Calculated properties

formula; method; remark; ΔE_ads at the bottom of the step, from the free atom (negative for exothermic adsorption) [eV]
one adsorbed Cu atom at a B-type step (triangular microfacet) of Cu(111) with an alternating Cu–Ni step edge; GGA-PBEsol; "the same calculation in r2SCAN+rVV10 missed its lab check on metal adatoms; the added element's arrangement is assumed"; -3.853